Hg₂RbSb₂Tl [#164], on the lattice of CsTlHg2Sb2 by DFT (PBEsol) => GH 10.91 GPa, VRH-averaged elastic modulus E 28.24 GPa, elastic tensor component C11 60.78 GPa, elastic tensor component C12 35.31 GPa, elastic tensor component C13 12.35 GPa, elastic tensor component C33 17.76 GPa
NSnTi₂ [#194] by PET-MAD-S 1.6 (machine-learned potential) => GH 65.69 GPa, VRH-averaged elastic modulus E 168.6 GPa, elastic tensor component C11 203.1 GPa, elastic tensor component C12 84.24 GPa, elastic tensor component C13 92.29 GPa, elastic tensor component C33 223.7 GPa
Cs2PdH6 [Fm-3m] by DFT (PBEsol) => GH 5.52 GPa, VRH-averaged elastic modulus E 14.56 GPa, elastic tensor component C11 20.68 GPa, elastic tensor component C12 9.71 GPa, elastic tensor component C44 5.55 GPa
Co₃Nb₂Si Laves phase by PET-OMat-S (machine-learned potential) => GH 109.3 GPa, VRH-averaged elastic modulus E 278.1 GPa, elastic tensor component C11 373.7 GPa, elastic tensor component C12 113.4 GPa, elastic tensor component C13 125.7 GPa, elastic tensor component C33 356.8 GPa
AuCo₂PdPt₄ [#99] by PET-OMat-S (machine-learned potential) => GH 62.42 GPa, VRH-averaged elastic modulus E 168.6 GPa, elastic tensor component C11 331.3 GPa, elastic tensor component C12 100.9 GPa, elastic tensor component C13 148.4 GPa, elastic tensor component C33 240.4 GPa
AuFeMnPd [#119] by PET-OMat-S (machine-learned potential) => GH 55.09 GPa, VRH-averaged elastic modulus E 129.7 GPa, elastic tensor component C11 100.5 GPa, elastic tensor component C12 54.93 GPa, elastic tensor component C13 35.75 GPa, elastic tensor component C33 153.2 GPa
AlPtTcTi [#216] by vdW-DF2 => GH 96.43 GPa, VRH-averaged elastic modulus E 245.6 GPa, elastic tensor component C11 311.3 GPa, elastic tensor component C12 115.6 GPa, elastic tensor component C44 95.51 GPa, Poisson's ratio (Voigt–Reuss–Hill average) 0.274
BrHIY [#164] by optB88-vdW => GH 20.01 GPa, VRH-averaged elastic modulus E 50.04 GPa, elastic tensor component C11 95.25 GPa, elastic tensor component C12 24.69 GPa, elastic tensor component C13 11.81 GPa
Cd₄PbSe₅ [#82] by DFT (PBEsol) => GH 8.26 GPa, VRH-averaged elastic modulus E 23.42 GPa, elastic tensor component C11 56.27 GPa, elastic tensor component C12 41.82 GPa, elastic tensor component C13 43.43 GPa
BeHg₃Te₄ [#115] by SevenNet-0 (machine-learned potential) => GH 10.53 GPa, VRH-averaged elastic modulus E 29.01 GPa, elastic tensor component C11 55.40 GPa, elastic tensor component C12 26.53 GPa, elastic tensor component C13 34.89 GPa, elastic tensor component C33 53.08 GPa
Ag₂AuGa₆Ni₃Pd₃ [#146] by PET-OMat-S (machine-learned potential) => GH 34.89 GPa, VRH-averaged elastic modulus E 94.80 GPa, elastic tensor component C11 160.6 GPa, elastic tensor component C12 90.24 GPa, elastic tensor component C13 79.10 GPa, elastic tensor component C33 188.2 GPa
Fe₄MnV₅ [#123] by SevenNet-l3i5 (machine-learned potential) => GH 20.43 GPa, VRH-averaged elastic modulus E 59.23 GPa, elastic tensor component C11 261.7 GPa, elastic tensor component C12 178.8 GPa, elastic tensor component C13 169.6 GPa, elastic tensor component C33 217.1 GPa
L12 MnPt₃ by SevenNet-l3i5 (machine-learned potential) => GH 83.71 GPa, VRH-averaged elastic modulus E 222.6 GPa, elastic tensor component C11 293.2 GPa, elastic tensor component C12 180.0 GPa, elastic tensor component C44 108.8 GPa, Poisson's ratio (Voigt–Reuss–Hill average) 0.330
Cd₃Fe₄Ge [#123] by PET-OMat-S (machine-learned potential) => GH 34.97 GPa, VRH-averaged elastic modulus E 90.83 GPa, elastic tensor component C11 120.5 GPa, elastic tensor component C12 36.19 GPa, elastic tensor component C13 67.08 GPa, elastic tensor component C33 96.19 GPa
Al₄Cu₂Fe [#139] by MACE-MPA-0 (machine-learned potential) => GH 65.48 GPa, VRH-averaged elastic modulus E 167.2 GPa, total energy with respect to the R3m structure -15.96 meV per atom, Poisson's ratio (Voigt–Reuss–Hill average) 0.277, polycrystalline longitudinal elastic wave velocity vl 6.538 km/s, vt (polycrystal) 3.633 km/s
InPd₄Sc₂Zn [#166] by PET-OMAD-S (machine-learned potential) => GH 27.43 GPa, VRH-averaged elastic modulus E 76.79 GPa, elastic tensor component C11 194.2 GPa, elastic tensor component C12 104.5 GPa, elastic tensor component C13 85.26 GPa, elastic tensor component C33 211.2 GPa
N₃ScW [#12] by MACE-MPA-0 (machine-learned potential) (remark: doubtful: it relaxed to a cell whose proportions differ from the given one's by over 8%) => GH 57.94 GPa, VRH-averaged elastic modulus E 151.7 GPa, Poisson's ratio (Voigt–Reuss–Hill average) 0.309, polycrystalline longitudinal elastic wave velocity vl 5.565 km/s, vt (polycrystal) 2.925 km/s, Debye temperature derived from elastic moduli 411.2 K
Co₈Ta₃Ti [#156] by PET-OMat-S (machine-learned potential) => GH 93.74 GPa, VRH-averaged elastic modulus E 243.7 GPa, elastic tensor component C11 361.3 GPa, elastic tensor component C12 134.5 GPa, elastic tensor component C13 122.1 GPa, elastic tensor component C33 344.8 GPa
ordered Mg₂AgAu₂In₀.₅Ga₀.₅ [#10] by PET-OMat-S (machine-learned potential) => GH 19.02 GPa, VRH-averaged elastic modulus E 52.66 GPa, Poisson's ratio (Voigt–Reuss–Hill average) 0.384, polycrystalline longitudinal elastic wave velocity vl 3.229 km/s, vt (polycrystal) 1.402 km/s, Debye temperature derived from elastic moduli 178.6 K
Cd2Ti2SnO8 [C2/m] by SevenNet-0 (machine-learned potential) (remark: doubtful: the cell is unstable against strain in DFT) => GH 27.83 GPa, VRH-averaged elastic modulus E 77.71 GPa, Poisson's ratio (Voigt–Reuss–Hill average) 0.396, polycrystalline longitudinal elastic wave velocity vl 5.397 km/s, vt (polycrystal) 2.239 km/s, Debye temperature derived from elastic moduli 320.3 K
NaO₄Se [#2] by MACE-MPA-0 (machine-learned potential) => GH 14.02 GPa, VRH-averaged elastic modulus E 36.03 GPa, Poisson's ratio (Voigt–Reuss–Hill average) 0.284, polycrystalline longitudinal elastic wave velocity vl 3.920 km/s, vt (polycrystal) 2.152 km/s, Debye temperature derived from elastic moduli 288.5 K
BGaN₂ [#160] by PET-OMAD-S (machine-learned potential) => GH 135.6 GPa, VRH-averaged elastic modulus E 342.8 GPa, elastic tensor component C11 382.0 GPa, elastic tensor component C12 175.4 GPa, elastic tensor component C13 111.3 GPa, elastic tensor component C33 644.7 GPa
FeIrO₄ [#109] by MACE-MPA-0 (machine-learned potential) => GH 73.15 GPa, VRH-averaged elastic modulus E 195.3 GPa, Poisson's ratio (Voigt–Reuss–Hill average) 0.335, polycrystalline longitudinal elastic wave velocity vl 6.115 km/s, vt (polycrystal) 3.048 km/s, Debye temperature derived from elastic moduli 458.2 K
CdCu₂SnTe₄ [#39] by PET-MAD-S 1.6 (machine-learned potential) => GH 15.07 GPa, VRH-averaged elastic modulus E 40.62 GPa, Poisson's ratio (Voigt–Reuss–Hill average) 0.347, polycrystalline longitudinal elastic wave velocity vl 3.298 km/s, vt (polycrystal) 1.596 km/s, Debye temperature derived from elastic moduli 171.0 K
Au₂Ga₂Pb [#194] by MACE-MPA-0 (machine-learned potential) => GH 12.55 GPa, VRH-averaged elastic modulus E 35.09 GPa, elastic tensor component C11 69.59 GPa, elastic tensor component C12 51.87 GPa, elastic tensor component C13 47.78 GPa, elastic tensor component C33 82.01 GPa
FeLuO₆Sr₂ [#225] by HSE06 hybrid DFT => GH 80.64 GPa, VRH-averaged elastic modulus E 206.0 GPa, elastic tensor component C11 303.9 GPa, elastic tensor component C12 79.53 GPa, elastic tensor component C44 64.50 GPa, largest local spin magnetic moment μ_spin 2.823 μ_B
NiSn₂ [#69] by SevenNet-0 (machine-learned potential) => GH 12.56 GPa, VRH-averaged elastic modulus E 36.20 GPa, elastic tensor component C11 127.1 GPa, elastic tensor component C12 91.86 GPa, elastic tensor component C13 89.47 GPa, elastic tensor component C33 128.1 GPa
PZnZr₃ [#63], on the lattice of Zr3SiP by PET-MAD-S 1.6 (machine-learned potential) (remark: doubtful: it relaxed to a cell whose proportions differ from the given one's by over 8%) => GH 43.41 GPa, VRH-averaged elastic modulus E 116.6 GPa, Poisson's ratio (Voigt–Reuss–Hill average) 0.343, polycrystalline longitudinal elastic wave velocity vl 5.435 km/s, vt (polycrystal) 2.655 km/s, Debye temperature derived from elastic moduli 327.4 K
CGeLaSiW₂ [#99] by PET-OMat-S (machine-learned potential) => GH 87.23 GPa, VRH-averaged elastic modulus E 220.7 GPa, elastic tensor component C11 349.0 GPa, elastic tensor component C12 73.13 GPa, elastic tensor component C13 85.42 GPa, elastic tensor component C33 238.7 GPa
niggliite (PtSn) by PET-OMat-S (machine-learned potential) => GH 38.92 GPa, VRH-averaged elastic modulus E 105.5 GPa, elastic tensor component C11 150.0 GPa, elastic tensor component C12 106.8 GPa, elastic tensor component C13 84.11 GPa, elastic tensor component C33 255.7 GPa
Cu3BrI2 [Imm2] by PET-OMAD-S (machine-learned potential) => GH 14.70 GPa, VRH-averaged elastic modulus E 40.18 GPa, Poisson's ratio (Voigt–Reuss–Hill average) 0.367, polycrystalline longitudinal elastic wave velocity vl 3.457 km/s, vt (polycrystal) 1.585 km/s, Debye temperature derived from elastic moduli 182.3 K
Ca2ZnO3 [P-3m1] by SevenNet-l3i5 (machine-learned potential) => GH 27.97 GPa, VRH-averaged elastic modulus E 77.71 GPa, elastic tensor component C11 177.6 GPa, elastic tensor component C12 107.7 GPa, elastic tensor component C13 69.63 GPa, elastic tensor component C33 202.3 GPa